Computed values

Within r2SCAN, the SrCuGaN (100) surface (space group No. 129) (t_film = 11.2 Å) is found to have an average nearest-neighbor distance of 2.142 angstrom, a slab thickness between the outermost nuclei of 9.577 angstrom and a shortest interatomic distance d_min of 1.786 angstrom.
Within r2SCAN+D3(BJ), a sheet of WSSe (space group Pmma) (4 layers) is found to have an average nearest-neighbor distance of 2.443 angstrom, a distance between the outermost atomic planes of 22.60 angstrom and an average layer spacing d_avg of 6.410 angstrom.
the Y3Pd3Ag2 (10-11) surface (space group No. 193) (t_film = 11.0 Å) was studied in PBEsol, where its average nearest-neighbor distance equals 2.755 angstrom, its slab thickness between the outermost nuclei equals 9.829 angstrom and its shortest interatomic distance d_min equals 2.680 angstrom.
Within PBEsol, a (10-11)-oriented slab of AgCu2Sn4 (about 7 Å thick, orientation given in the ordered crystal's axes, with aluminum in place of the outermost tin) is found to have an average nearest-neighbor distance of 2.569 angstrom, a distance between the outermost atomic planes of 5.131 angstrom and a nearest-neighbour separation between a substitutional atom and the host film of 2.549 angstrom.
the SrSn2Te3 (110) surface (space group No. 26) (t_film = 4.0 Å) was studied in HSE06, where its average nearest-neighbor distance equals 2.945 angstrom, its slab thickness between the outermost nuclei equals 2.668 angstrom and its shortest interatomic distance d_min equals 2.833 angstrom.
the In2GaAlSe6 (001) surface (space group No. 15) (t_film = 7.9 Å) was studied in HSE06, where its average nearest-neighbor distance equals 2.437 angstrom, its slab thickness between the outermost nuclei equals 7.901 angstrom and its shortest interatomic distance d_min equals 2.246 angstrom.
Within r2SCAN, the NbRhAu (110) surface (space group No. 107) (t_film = 11.9 Å) is found to have an average nearest-neighbor distance of 2.612 angstrom, a slab thickness between the outermost nuclei of 9.833 angstrom and a shortest interatomic distance d_min of 2.486 angstrom.
Within r2SCAN, the PtCu (110) surface (space group No. 26) (t_film = 11.4 Å) is found to have an average nearest-neighbor distance of 2.562 angstrom, a slab thickness between the outermost nuclei of 10.04 angstrom and a shortest interatomic distance d_min of 2.472 angstrom.
Within HSE06, the Pb5Se4Te (110) surface (space group No. 139) (t_film = 12.4 Å) is found to have an average nearest-neighbor distance of 2.901 angstrom, a slab thickness between the outermost nuclei of 9.915 angstrom and a shortest interatomic distance d_min of 2.842 angstrom.
The (100) surface of Ti2RuSi2 (space group P4/mbm) (9.2 Å film) was studied in r2SCAN, where its average nearest-neighbor distance equals 2.465 angstrom, its slab thickness between the outermost nuclei equals 8.115 angstrom and its shortest interatomic distance d_min equals 2.374 angstrom.
A (001)-oriented slab of MoNiB2 (about 13 Å thick, orientation given in the ordered crystal's axes, with platinum in place of the outermost nickel) was studied in PBEsol, where its average nearest-neighbor distance equals 1.980 angstrom, its distance between the outermost atomic planes equals 12.86 angstrom and its nearest-neighbour separation between a substitutional atom and the host film equals 2.131 angstrom.
Within r2SCAN, the YScAs (100) surface (space group No. 129) (t_film = 12.2 Å) is found to have an average nearest-neighbor distance of 2.879 angstrom, a slab thickness between the outermost nuclei of 10.72 angstrom and a shortest interatomic distance d_min of 2.788 angstrom.
The (100) surface of YNiCuSi2 (space group I-4m2) (11.8 Å film) was studied in r2SCAN, where its average nearest-neighbor distance equals 2.427 angstrom, its slab thickness between the outermost nuclei equals 10.23 angstrom and its shortest interatomic distance d_min equals 2.229 angstrom.
the Pd4As (001) surface (space group No. 114) (t_film = 5.7 Å) was studied in r2SCAN, where its average nearest-neighbor distance equals 2.399 angstrom, its slab thickness between the outermost nuclei equals 4.314 angstrom and its shortest interatomic distance d_min equals 2.381 angstrom.
Within PBEsol, the (110) surface of Heusler MnFe2Al (space group Fm-3m) (6.0 Å film) (remark: not the ground state) is found to have an average nearest-neighbor distance of 2.395 angstrom, a slab thickness between the outermost nuclei of 4.383 angstrom and a shortest interatomic distance d_min of 2.369 angstrom.
An ultrathin sheet of TaSnS4 (space group No. 12) (3-layer stack) was studied in rVV10, where its average nearest-neighbor distance equals 2.503 angstrom, its distance between the outermost atomic planes equals 14.38 angstrom and its average layer spacing d_avg equals 5.725 angstrom.